Computed values

Q: What does DFT (PBEsol) give for perovskite BaTiO3 with 1 Pb for Ba in 8 formula units (stress-free, space group R3m, pseudocubic axes a ≤ b ≤ c) (remark: the same calculation in r2SCAN+rVV10 missed its lab check; the cell is polar, so this may be a frozen ferroelectric's response)?
A: The soft phonon frequency for polarization along a is 48 cm⁻¹, the soft phonon frequency for polarization along b is 48 cm⁻¹, the soft phonon frequency for polarization along c is 48 cm⁻¹, the Δε_soft/ε_ion along a is 0.22, the fraction of the b-axis ionic permittivity due to the soft mode is 0.22 and the fraction of the c-axis ionic permittivity due to the soft mode is 0.22.

Q: What does r²SCAN+rVV10 give for perovskite BaTiO3 with 1 Sc for Ti and 1 interstitial H in 8 formula units (lowest arrangement found, stress-free, space group P1, pseudocubic axes a ≤ b ≤ c) (remark: this method missed its lab check; the cell is polar, so this may be a frozen ferroelectric's response)?
A: The soft phonon frequency for polarization along a is 134 cm⁻¹, the soft phonon frequency for polarization along b is 158 cm⁻¹, the soft phonon frequency for polarization along c is 169 cm⁻¹, the Δε_soft/ε_ion along a is 0.28, the fraction of the b-axis ionic permittivity due to the soft mode is 0.12 and the fraction of the c-axis ionic permittivity due to the soft mode is 0.12.

Task: estimate the r²SCAN+rVV10 result for a rutile cell of 16 TiO₂ formula units in which 1 Ga and 1 Sb occupy Ti sites (lowest arrangement found, stress-free, space group Fmm2, the ideal rutile cell's axes a ≤ b) (remark: this method missed its lab check; the cell is polar, so this may be a frozen ferroelectric's response; undoped rutile TiO2 comes out much too soft).
Answer: soft phonon frequency for polarization along a 52 cm⁻¹, soft phonon frequency for polarization along b 52 cm⁻¹, soft phonon frequency for polarization along c 67 cm⁻¹, Δε_soft/ε_ion along a 0.31, fraction of the b-axis ionic permittivity due to the soft mode 0.31 and fraction of the c-axis ionic permittivity due to the soft mode 0.35

Q: What does DFT (PBEsol) give for perovskite-type CaTiO₃ in which cerium replaces 1 of the titanium atoms in 8 formula units (stress-free, space group P1, pseudocubic axes a ≤ b ≤ c) (remark: the same calculation in r2SCAN+rVV10 missed its lab check; the cell is polar, so this may be a frozen ferroelectric's response)?
A: The soft phonon frequency for polarization along a is 106 cm⁻¹, the soft phonon frequency for polarization along b is 106 cm⁻¹, the soft phonon frequency for polarization along c is 116 cm⁻¹, the Δε_soft/ε_ion along a is 0.17, the fraction of the b-axis ionic permittivity due to the soft mode is 0.17 and the fraction of the c-axis ionic permittivity due to the soft mode is 0.12.

Task: estimate the DFT (PBEsol) result for a coherent, periodic multilayer of rock-salt-type MgO and ZnO with layers parallel to (001) (2 and 1 cation planes in turn, stress-free, space group I4/mmm, pseudocubic axes a ≤ b) (remark: the same calculation in r2SCAN+rVV10 missed its lab check).
Answer: soft phonon frequency for polarization along a 161 cm⁻¹, soft phonon frequency for polarization along b 161 cm⁻¹, soft phonon frequency for polarization along c 247 cm⁻¹, Δε_soft/ε_ion along a 0.11, fraction of the b-axis ionic permittivity due to the soft mode 0.11 and fraction of the c-axis ionic permittivity due to the soft mode 0.38

Task: estimate the r²SCAN+rVV10 result for Ruddlesden-Popper Ca5Sn4O13 (stress-free, space group Cmc21, the ideal Ruddlesden-Popper cell's axes a ≤ b) (remark: this method missed its lab check).
Answer: soft phonon frequency for polarization along a 194 cm⁻¹, soft phonon frequency for polarization along b 194 cm⁻¹, soft phonon frequency for polarization along c 111 cm⁻¹, Δε_soft/ε_ion along a 0.12, fraction of the b-axis ionic permittivity due to the soft mode 0.12 and fraction of the c-axis ionic permittivity due to the soft mode 0.15

Q: What does DFT (PBEsol) give for rutile TiO2 with 1 Y for Ti and 1 P for Ti in 16 formula units (lowest arrangement found, stress-free, space group P1, the ideal rutile cell's axes a ≤ b) (remark: the same calculation in r2SCAN+rVV10 missed its lab check; the rutile cell can't hold a distortion that may lower it; the cell is polar, so this may be a frozen ferroelectric's response; undoped rutile TiO2 comes out much too soft)?
A: The soft phonon frequency for polarization along a is 56 cm⁻¹, the soft phonon frequency for polarization along b is 50 cm⁻¹, the soft phonon frequency for polarization along c is 50 cm⁻¹, the Δε_soft/ε_ion along a is 0.47, the fraction of the b-axis ionic permittivity due to the soft mode is 0.11 and the fraction of the c-axis ionic permittivity due to the soft mode is 0.67.

Q: What does r²SCAN+rVV10 give for rutile TiO₂ with 4 Ti replaced by P, plus 1 Ti vacancy, per 12 formula units (lowest arrangement found, stress-free, space group C2, the ideal rutile cell's axes a ≤ b) (remark: this method missed its lab check; the rutile cell is partly reconstructed; undoped rutile TiO2 comes out much too soft)?
A: The soft phonon frequency for polarization along a is 200 cm⁻¹, the soft phonon frequency for polarization along b is 312 cm⁻¹, the soft phonon frequency for polarization along c is 203 cm⁻¹, the Δε_soft/ε_ion along a is 0.15, the fraction of the b-axis ionic permittivity due to the soft mode is 0.24 and the fraction of the c-axis ionic permittivity due to the soft mode is 0.14.

Task: estimate the r²SCAN+rVV10 result for perovskite CaTiO₃ with 1 La and 1 Li both substituting for Ca per 8 formula units (lowest arrangement found, stress-free, space group Pm, pseudocubic axes a ≤ b ≤ c) (remark: this method missed its lab check; the perovskite cell's tilts and polarity may come from its cation order; the cell is polar, so this may be a frozen ferroelectric's response).
Answer: soft phonon frequency for polarization along a 101 cm⁻¹, soft phonon frequency for polarization along b 104 cm⁻¹, soft phonon frequency for polarization along c 213 cm⁻¹, Δε_soft/ε_ion along a 0.27, fraction of the b-axis ionic permittivity due to the soft mode 0.18 and fraction of the c-axis ionic permittivity due to the soft mode 0.21